clean (0001) facet of Ru, isopropoxodimethylaluminium adsorbed on a full inhibitor layer of acetylacetone (enol) (bound by Hacac → C5H7O2* + ½ H2; 2.5 per nm²), surface cell area 1.57 nm² / transition-state theory on rev-vdW-DF2//r²SCAN+rVV10 (remark: not checked against measurements; with estimated vibrations) / Arrhenius activation energy of molecular desorption (250 °C): 1.26 eV / log10 of the rate constant of molecular desorption in s⁻¹ (150 °C): 4.6 / log10 of the rate constant of molecular desorption in s⁻¹ (250 °C): 7.5 / log10 of the rate constant of molecular desorption in s⁻¹ (350 °C): 9.4
a bilayer of WSSe (Se-W-S from the bottom) on MoSe2 midway between AbA BaB and AbA CbC stacking, sites lettered from the bottom, anions in capitals, strained to a common lattice / rev-vdW-DF2 in Quantum ESPRESSO on VASP's geometries (remark: not checked against measurements; sensitive to the choice of valence shells) / energy relative to AbA BaB stacking: 22.49 meV per unit cell
cubic zinc-blende (F-43m) GaN with 12.5% O on the anion sublattice and compensating cation vacancies on 4.17% of cation sites, no external stress, supercell composition Ga$_{46}$N$_{42}$O$_{6}$ / r²SCAN+rVV10 / mean Bader charge of Ga: 1.68 e / mean Bader charge of N: -1.65 e / mean Bader charge of O: -1.32 e
single-atom Hf on a suspended graphene monolayer with a 21.8° misorientation tilt grain boundary built from pentagons and heptagons, in its adsorbed configuration / r²SCAN+rVV10 (remark: the spin state depends on the k-mesh) / Hirshfeld moment of Hf: 1.07 μB / net spin moment: 1.93 μB
CO$_{2}$ adsorbed on CH$_{3}$-terminated Si(111), with one CH$_{3}$ on each top Si atom, coverage 0.87 × 10¹⁴ cm⁻², molecular state / ωB97M-V//r²SCAN+rVV10 (remark: not checked against measurements; at best metastable, as a reacted form is lower in r2SCAN+rVV10) / adsorption energy (negative if bound): -0.16 eV
interstitial H in amorphous In-Ga-Zn-O with an In:Ga:Zn atomic ratio of 1:3:2, hydroxyl on Ga and Zn (O–metal distances 1.96 and 2.21 Å in that order), charge -1, closest O to H outside the hydroxyl at 2.44 Å / DFT-r2SCAN (remark: a learned potential made the glass; this method's wavenumbers just missed their lab check) / harmonic O-H stretch wavenumber: 3723 cm-1 / O-H bond length: 0.966 Å / Bader charge of H: 0.56 e
epsilon-dititanium nitride in P4$_{2}$/mnm, No. 136, Fuchs–Sondheimer p = 0, no grain-boundary scattering, averaged over orientations / RPBE + a Boltzmann size-effect model (remark: not checked against measurements; its bulk resistivity comes from a calculation that missed its lab check) / thin-film resistivity at 295 K (5 nm thick): 46.7 μΩ cm / thin-film resistivity at 295 K (10 nm thick): 38.2 μΩ cm / thin-film resistivity at 295 K (20 nm thick): 34.0 μΩ cm / thin-film resistivity at 295 K (50 nm thick): 31.7 μΩ cm
amorphous SiO2 with one OH group to six Si (modelled as Si36O75H6), reaction Si-O + HCl → Si-Cl + H-O of one molecule with one Si-O bond, at one 1.61 Å bond picked for a low product, with the attacked Si bonded to 4 O, and the leaving O to 2 Si at an angle of 141° to the bond / r²SCAN+rVV10 (remark: the glass is a bond-switching model) / zero-point correction to the energy of the molecule beside the bond before it reacts (relative to the free gas and the empty glass): 0.05 eV / zero-point correction to the transition-state energy (relative to the free gas and the empty glass): 0.06 eV / zero-point correction to the reaction energy (from the free gas and the empty glass): 0.14 eV
Cl-doped Σ5 (210)[001] symmetric tilt grain boundary in bcc Mo, substitutional (Mo replaced), solute loading 1.13 atoms per nm² / DFT-r2SCAN / shortest Cl-Mo distance: 2.42 Å / Bader charge of the Cl solute: -0.90 e / expansion normal to the boundary, relative to the clean one: -0.01 Å
zinc-blende GeSi in F-43m, No. 216, Si self-interstitial (Si$_{\mathrm{i}}$), an ordered alloy, charge 0, C1 symmetry, local vibrational mode: the 2nd highest of 4 / RPBE at r²SCAN's lattice / harmonic wavenumber (64-site cell, one k-point): 445 cm-1
amorphous multicomponent oxide with In, Ga and Zn cations in a mole ratio of 1:1:2, Ga atom (neighbours O at 1.80, 1.85 and 1.87 Å; nearest metal Zn at 2.79 Å; 1.86 Å from the defect) with the most spin in its sphere at an O vacancy (charge +1; the missing O was bonded to 2 In, 1 Ga and 1 Zn; nearest metals Ga at 1.9 Å, In at 2.1 Å, Zn at 2.5 Å, In at 2.7 Å and Ga at 3.0 Å) / HSE06 on r²SCAN geometries (remark: not checked against measurements; a learned potential made the glass; this method's Ga and In couplings were 30 to 70% too small in two measured radicals; the isotropic part lacks core polarization; this form is never the stable one in HSE06) / isotropic ⁶⁹Ga hyperfine coupling: 1026 MHz / principal ⁶⁹Ga hyperfine value (smallest in size): 976 MHz / principal ⁶⁹Ga hyperfine value (middle in size): 978 MHz / principal ⁶⁹Ga hyperfine value (largest in size): 1125 MHz
hexagonal La2O3 in P-3m1, Ga on La's site next to a vacancy of La, in the lowest form on its migration path / DFT-HSE06 (remark: a rival form or path lies close; not checked against measurements) / lowest principal value of the elastic dipole (positive if it expands the crystal) (charge -3, Fermi level at the valence band top): -4.7 eV / middle principal value of the elastic dipole (positive if it expands the crystal) (charge -3, Fermi level at the valence band top): 0.0 eV / highest principal value of the elastic dipole (positive if it expands the crystal) (charge -3, Fermi level at the valence band top): 3.6 eV
amorphous SiO$_{2}$ surface with an OH density of 4.1 nm⁻², HfI4 adsorbed on a full inhibitor layer of bis(dimethylamino)dimethylsilane (bound by SiMe2(NMe2)2 + H* → SiC4H12N* + C2H7N; 2.1 per nm²), less one molecule per cell,, supercell area 1.45 nm², p$_{gas}$ = 10 Pa / transition-state theory on ωB97M-V//r²SCAN+rVV10 (remark: not checked against measurements; one patch of a glass that a learned potential made; the reference layer relaxed to a lower form; the slab has a lower form; with estimated vibrations) / log10 of the equilibrium fractional coverage by the intact molecule, ignoring reactions (250 °C): -2.4
phosphorus substituted for silicon at the Σ11 (113)[1-10] symmetrical tilt grain boundary in fluorite-structured CoSi$_{2}$, one solute per 0.94 nm² of boundary area / DFT-r2SCAN (remark: not checked against measurements; the host has moments that may be an artifact; the fracture surfaces are metastable) / Rice-Wang change in the work of separation per solute atom (negative if embrittling) (solute left where the cleavage finds it): -0.35 eV / change in the work of separation per area (solute left where the cleavage finds it): -0.06 J/m² / free-surface segregation energy from a substitutional site in bulk CoSi2 (negative if bound) (solute left where the cleavage finds it): -0.60 eV
InLi$_{2}$Pd in F-43m, No. 216, r2SCAN-optimized geometry / r²SCAN with spin–orbit coupling / ballistic conductance per area (across the (001) plane): 0.845 ×10¹⁵ S/m² / ballistic conductance per area (across the (110) plane): 0.806 ×10¹⁵ S/m² / ballistic conductance per area (across the (111) plane): 0.830 ×10¹⁵ S/m²
gaseous SnBr4, name: tin tetrabromide / ωB97M-V without VV10//ωB97X-D3(BJ) (remark: not checked against measurements) / mean static electronic polarizability: 18.7 Å³